| formula | method | remark | result |
|---|---|---|---|
| cubic CdS(100)/SrO(100) stack | r2SCAN+rVV10 | - | work of separation 0.831 J m⁻²; closest atomic contact across the interface 2.20 Å; dipole-induced potential shift at the interface 1.68 eV |
| SiTe$_2$(0001)/SiC(110) (F-43m) stack | r2SCAN+rVV10 | this method failed a lab check: work of separation | work of separation 1.11 J m⁻² |
| hexagonal GaN(10-10)/Cu$_2$CdGeS$_4$(110) stack | r2SCAN+rVV10 | - | work of separation 0.794 J m⁻²; closest atomic contact across the interface 1.87 Å; dipole-induced potential shift at the interface 0.330 eV |
| Pm-3m YMg(110) on Pmc21 AlInN2(100) [wurtzite (11-20)] | r2SCAN+rVV10 | this method failed a lab check: work of separation | work of separation 2.64 J m⁻² |
| Ta(110) on YF3(001) (β-YF3 structure) | r2SCAN+rVV10 | this method failed a lab check: a work of adhesion's change between two substrates | work of separation 1.12 J m⁻²; interfacial work of adhesion (bounded above by 2γ of the metal) 1.12 J m⁻²; Young's contact angle 128 ° |
| P-62m TaN(10-11) on Fm-3m YB12(100) | r2SCAN+rVV10 | - | work of separation 3.66 J m⁻²; closest atomic contact across the interface 1.47 Å; contact potential difference Φ(TaN) − Φ(YB$_{12}$) -1.06 eV |
| Pm-3m TiRe(100) on Fm-3m Al(100) | r2SCAN+rVV10 | - | work of separation 5.23 J m⁻²; closest atomic contact across the interface 2.54 Å; contact potential difference Φ(TiRe) − Φ(Al) 0.345 eV |
| cubic HfO$_2$(110)/Nb$_2$O$_5$(100) stack | r2SCAN+rVV10 | - | work of separation 2.32 J m⁻²; closest atomic contact across the interface 1.93 Å; dipole-induced potential shift at the interface -2.61 eV |
| Fm-3m GeTe(110) on Pna21 ZnCl2(010) | r2SCAN+rVV10 | - | work of separation 0.355 J m⁻²; closest atomic contact across the interface 2.55 Å; dipole-induced potential shift at the interface -1.21 eV |
| Ba$_2$SnO$_4$(001)/SrN$_6$(001) stack, coincidence cell 2 | r2SCAN+rVV10 | - | work of separation 0.295 J m⁻²; closest atomic contact across the interface 2.55 Å; dipole-induced potential shift at the interface -1.30 eV |
| MgAg(100)/La$_2$SiO$_5$(100) stack | r2SCAN+rVV10 | this method failed a lab check: work of separation | work of separation 0.921 J m⁻² |
| Im-3m W(110) on I4/mmm Ba4Sb2O(001), fit 2 | r2SCAN+rVV10 | this method failed a lab check: work of separation | work of separation 1.33 J m⁻² |